At the HISS level, a regular Si-Si bond near the interface of SiO2 on Si(001) (model 3) (1.6 Å into the Si from interface 1) (remark: one site in one model; one charge is only metastable; the same calculation in HSE06 missed its lab check) shows a +2/0 trap level above the silicon valence band edge of -0.43 eV and a +1/0 trap level above the silicon valence band edge of -0.88 eV.